First-principles data

crystal & symmetry & functional & net magnetic moment [μB/atom] \\
\hline
HfCrSi & P-62m & r2SCAN & 0.6 \\
CdMnGa₄S₈ & P-4 & r2SCAN & 0.0 \\
MgCd₂NpO₆ & P2₁/c & r2SCAN & 0.1 \\
Zr₄CoPdAs₂ & Pm & r2SCAN & 0.0 \\
YFe6Si6 & P6/mmm & r2SCAN & 0.0 \\
K3Y3MnS8 & R-3m & r2SCAN+rVV10 & 0.0 \\
CrNiPt₃ & Cmcm & r2SCAN & 0.0 \\
MgZrCoRh & F-43m & r2SCAN & 0.0 \\
SrEuO(BO₃) & Pnma & r2SCAN & 0.9 \\
NaCl-type GdP & - & r2SCAN & 0.0 \\
CsNp(SO₄)₂ & P2₁/c & r2SCAN+U & 0.3 \\
PbMnCl₄ & I4₁/amd & r2SCAN+U+rVV10 & 0.0 \\